crystal	space group	method	remark	result
Ag2 Rh1 Se6 V2	P-1	r2SCAN shifted to the HSE06 gap	-	n∞ 3.15; electronic dielectric constant 9.91; 589 nm refractive index 3.79; long-wavelength birefringence 0.287; birefringence Δn at 589 nm 0.935; direct absorption edge (α = 1 μm⁻¹) 1.48 eV
As1 Bi1 N1	C2/m	r2SCAN shifted to the HSE06 gap + SOC	The value of refractive_index_at_long_wavelengths lies beyond what a crystal can have, so it's doubtful; The value of electronic_permittivity lies beyond what a crystal can have, so it's doubtful	n∞ 10.55; 589 nm refractive index 1.50
Ce2 I1 La1 O4	P4/mmm	r2SCAN+U shifted to the HSE06 gap	-	n∞ 2.04; electronic dielectric constant 4.15; 589 nm refractive index 2.10; long-wavelength birefringence 0.101; birefringence Δn at 589 nm 0.126; direct absorption edge (α = 1 μm⁻¹) 2.94 eV
Co1 F6 K1 Ni1	C2	r2SCAN+U shifted to the HSE06 gap	-	n∞ 1.50; electronic dielectric constant 2.25; 589 nm refractive index 1.53; long-wavelength birefringence 0.052; birefringence Δn at 589 nm 0.068; νd 17
As1 H6 N2	P-1	r2SCAN+rVV10 shifted to the HSE06 gap	-	n∞ 3.09
BaPtIO6	P312	r2SCAN shifted to the HSE06 gap	-	n∞ 2.32; electronic dielectric constant 5.40; 589 nm refractive index 2.13; long-wavelength birefringence 0.142; birefringence Δn at 589 nm 0.398; direct absorption edge (α = 1 μm⁻¹) 1.36 eV
Ac1 Ce1 O8 Pa2	I-4m2	r2SCAN shifted to the HSE06 gap	-	n∞ 2.41; electronic dielectric constant 5.84; 589 nm refractive index 1.72; long-wavelength birefringence 0.259; birefringence Δn at 589 nm 1.120; direct absorption edge (α = 1 μm⁻¹) 1.80 eV
F7 Gd1 Na3	P1	r2SCAN shifted to the HSE06 gap	-	n∞ 1.61; electronic dielectric constant 2.66; 589 nm refractive index 1.81; long-wavelength birefringence 0.607; birefringence Δn at 589 nm 1.170; direct absorption edge (α = 1 μm⁻¹) 2.56 eV
O5 Pu1 Rb4	I4/m	r2SCAN shifted to the HSE06 gap	-	n∞ 1.75; electronic dielectric constant 3.06; 589 nm refractive index 1.81; long-wavelength birefringence 0.012; birefringence Δn at 589 nm 0.046; νd 10
Cs6Br5	C2/m	r2SCAN+rVV10 shifted to the HSE06 gap	-	n∞ 1.95; electronic dielectric constant 3.80; 589 nm refractive index 1.26; long-wavelength birefringence 0.043; birefringence Δn at 589 nm 0.169; direct absorption edge (α = 1 μm⁻¹) 0.80 eV
RbAg2TeCl8	P-1	r2SCAN+rVV10 shifted to the HSE06 gap	-	n∞ 5.48
Ce2 Hf1 K2 S6	C2/m	r2SCAN+rVV10 shifted to the HSE06 gap	-	n∞ 2.05; electronic dielectric constant 4.22; 589 nm refractive index 2.12; long-wavelength birefringence 0.155; birefringence Δn at 589 nm 0.185; νd 18
Br6 Cu1 Pu1 Rb2	C2/m	r2SCAN+rVV10 shifted to the HSE06 gap	-	n∞ 1.79; electronic dielectric constant 3.21; 589 nm refractive index 1.83; long-wavelength birefringence 0.065; birefringence Δn at 589 nm 0.085; νd 26
Br5 I1 Tl2 V1	Imm2	r2SCAN+U+rVV10 shifted to the HSE06 gap	-	n∞ 2.47; electronic dielectric constant 6.12; 589 nm refractive index 2.87; long-wavelength birefringence 0.123; birefringence Δn at 589 nm 0.820; direct absorption edge (α = 1 μm⁻¹) 1.52 eV
Ba4 Fe3 O10	Cmce	r2SCAN+U shifted to the HSE06 gap	-	n∞ 2.95; electronic dielectric constant 8.80; 589 nm refractive index 2.25; long-wavelength birefringence 0.585; birefringence Δn at 589 nm 1.898; direct absorption edge (α = 1 μm⁻¹) 1.02 eV
Ce1 F8 Na1 Sr2	I-4m2	r2SCAN+U shifted to the HSE06 gap	-	n∞ 1.45; electronic dielectric constant 2.09; 589 nm refractive index 1.45; long-wavelength birefringence 0.005; birefringence Δn at 589 nm 0.006; νd 110
Ca5P3	I4/mcm	r2SCAN+rVV10 shifted to the HSE06 gap	-	n∞ 3.04; electronic dielectric constant 9.24; 589 nm refractive index 3.38; long-wavelength birefringence 0.062; birefringence Δn at 589 nm 0.158; direct absorption edge (α = 1 μm⁻¹) 1.23 eV
Ce1 Cl1 H2 O2	P21/m	r2SCAN+U shifted to the HSE06 gap	-	n∞ 1.76; electronic dielectric constant 3.08; 589 nm refractive index 1.77; long-wavelength birefringence 0.030; birefringence Δn at 589 nm 0.031; νd 61
lithium iridate	P-1	r2SCAN shifted to the HSE06 gap	-	n∞ 2.61; electronic dielectric constant 6.98; 589 nm refractive index 3.52; long-wavelength birefringence 0.963; birefringence Δn at 589 nm 3.035; direct absorption edge (α = 1 μm⁻¹) 1.63 eV
Sr2VWO6	C2/m	r2SCAN+U shifted to the HSE06 gap	-	n∞ 2.73; electronic dielectric constant 7.58; 589 nm refractive index 2.73; long-wavelength birefringence 0.813; birefringence Δn at 589 nm 1.522; direct absorption edge (α = 1 μm⁻¹) 1.12 eV
F6 K1 Rb2	Amm2	r2SCAN shifted to the HSE06 gap	-	n∞ 1.52; electronic dielectric constant 2.36; 589 nm refractive index 1.56; long-wavelength birefringence 0.516; birefringence Δn at 589 nm 0.635; νd 15
Fe4TeSe3	Amm2	r2SCAN+rVV10 shifted to the HSE06 gap	-	n∞ 2.95; electronic dielectric constant 8.77; 589 nm refractive index 3.50; long-wavelength birefringence 0.692; birefringence Δn at 589 nm 1.077; direct absorption edge (α = 1 μm⁻¹) 1.92 eV
Ce2 Na3 Np1 Se6	C2/m	r2SCAN+rVV10 shifted to the HSE06 gap	-	n∞ 2.31; electronic dielectric constant 5.34; 589 nm refractive index 2.48; long-wavelength birefringence 0.207; birefringence Δn at 589 nm 0.319; direct absorption edge (α = 1 μm⁻¹) 2.31 eV
Dy1 O3 V1	P21/c	r2SCAN+U shifted to the HSE06 gap	-	n∞ 2.15; electronic dielectric constant 4.64; 589 nm refractive index 2.24; long-wavelength birefringence 0.099; birefringence Δn at 589 nm 0.178; νd 14
Ca2 Nb1 O4	Pbam	r2SCAN shifted to the HSE06 gap	-	n∞ 2.20; electronic dielectric constant 4.88; 589 nm refractive index 2.32; long-wavelength birefringence 0.457; birefringence Δn at 589 nm 0.710; direct absorption edge (α = 1 μm⁻¹) 1.90 eV
Al1 Co1 F5	Immm	r2SCAN+U shifted to the HSE06 gap	-	n∞ 1.43; electronic dielectric constant 2.05; 589 nm refractive index 1.44; long-wavelength birefringence 0.014; birefringence Δn at 589 nm 0.015; νd 95
Ce1 Li2 Sc1 Se4	P2/m	r2SCAN shifted to the HSE06 gap	-	n∞ 2.34; electronic dielectric constant 5.50; 589 nm refractive index 2.47; long-wavelength birefringence 0.125; birefringence Δn at 589 nm 0.177; direct absorption edge (α = 1 μm⁻¹) 2.36 eV
Na3 Pu2 Sc1 Se6	C2/m	r2SCAN+rVV10 shifted to the HSE06 gap	-	n∞ 2.32; electronic dielectric constant 5.41; 589 nm refractive index 2.46; long-wavelength birefringence 0.232; birefringence Δn at 589 nm 0.324; direct absorption edge (α = 1 μm⁻¹) 2.82 eV
Li2Cu2PaTe4	C2/m	r2SCAN+rVV10 shifted to the HSE06 gap	-	n∞ 3.64; 589 nm refractive index 3.59; long-wavelength birefringence 1.024; birefringence Δn at 589 nm 0.760; direct absorption edge (α = 1 μm⁻¹) 0.47 eV
Rb2Cu3Br8	P-1	r2SCAN+rVV10 shifted to the HSE06 gap	-	n∞ 2.01; electronic dielectric constant 4.07; 589 nm refractive index 2.47; long-wavelength birefringence 0.298; birefringence Δn at 589 nm 0.677; direct absorption edge (α = 1 μm⁻¹) 2.09 eV
Ba5 F2 N4 Nb1	Amm2	r2SCAN shifted to the HSE06 gap	-	n∞ 2.53; electronic dielectric constant 6.40; 589 nm refractive index 2.22; long-wavelength birefringence 0.144; birefringence Δn at 589 nm 0.384; direct absorption edge (α = 1 μm⁻¹) 1.17 eV